Simulation summary

compound & space group & case & functional & result \\
\hline
LuTeH & P6̄m2 & - & SevenNet-l3i5 (machine-learned potential) & E_form -1.02 eV per atom \\
Ta₃WSe₈ & Cm & - & rVV10 & E_form -0.66 eV per atom \\
Ag4C4N4TeS3 & Pm & - & r2SCAN & computed band-gap energy 2.14 eV \\
YPdZnGe₂ & I4̄m2 & Si incorporated on the Ge sublattice, 1 in every 10 substituted & r2SCAN+D3(BJ) & density of states within about 0.4 eV of the Fermi energy 0.202 states/eV per atom \\